Within r²SCAN, a Ga atom (bonded to 4 O; to 5 O without the defect; 2.42 Å from the defect) at an O vacancy holding one H (charge +1; as H on metal; the missing O was bonded to 3 In and 1 Ga; nearest metals In at 2.0 Å, In at 2.1 Å, Ga at 2.4 Å, In at 2.6 Å and In at 3.8 Å) in amorphous In-Ga-O with In:Ga = 1:1 (remark: such values missed their lab check; a learned potential made the glass) is found to have a ⁷¹Ga NMR quadrupolar coupling parameter C_Q of 27.3 MHz and a quadrupolar asymmetry of 0.78.